First-principles data

DFT (r2SCAN) run on RbNp(AsO4)2 in R-3 finished: mean electron effective mass = 8.20 electron masses
r²SCAN+U run on Ba2GaUO6 in Fm-3m finished: mean electron effective mass = 2.60 electron masses
r²SCAN+rVV10 run on Rb3KAu2Bi2 in Pm finished: mean electron effective mass = 0.37 electron masses
DFT (r2SCAN) run on KCuZrS3 in Cmcm finished: mean electron effective mass = 0.90 electron masses
r²SCAN+rVV10 run on Cs2UNp2S6 in C2/m finished: mean electron effective mass = 1.40 electron masses
r²SCAN+rVV10 run on C9H14O3 in P-1 finished: mean electron effective mass = 3.40 electron masses
DFT (r2SCAN) run on double perovskite strontium magnesium tungstate in I4/m finished: mean electron effective mass = 1.30 electron masses
DFT (r2SCAN) run on Sm3FeAlS7 in P63 finished: mean electron effective mass = 5.50 electron masses
DFT (r2SCAN) run on BaSc2Si3O10 in P21/m finished: mean electron effective mass = 17.00 electron masses
DFT (r2SCAN) run on MnV2Se4 in C2/m finished: mean electron effective mass = 4.40 electron masses
DFT (r2SCAN) run on K2Ti2S5 in C2/c finished: mean electron effective mass = 1.70 electron masses
DFT (r2SCAN) run on CsSe2IO8 in C2/m finished: mean electron effective mass = 0.82 electron masses
r²SCAN+U run on InGaVF6 in P312 finished: mean electron effective mass = 0.85 electron masses
r²SCAN+rVV10 run on C10H12N2O3S in P-1 finished: mean electron effective mass = 9.20 electron masses
r²SCAN+rVV10 run on 2H-molybdenum diselenide finished: mean electron effective mass = 0.70 electron masses [expt.: MoSe2 (P63/mmc): electron mass 0.8 m_e (monolayer)]
r²SCAN+rVV10 run on Cs3Y2I9 in P63/mmc finished: mean electron effective mass = 0.91 electron masses